β-silicon nitride, point defect Hf(Si), charge -2
functional: HSE06
remark: its small supercell probably lowers the symmetry
on-site force constant of Hf (softest direction): 20.3 eV/Å²
on-site force constant of Hf (intermediate direction): 39.3 eV/Å²
on-site force constant of Hf (stiffest direction): 39.9 eV/Å²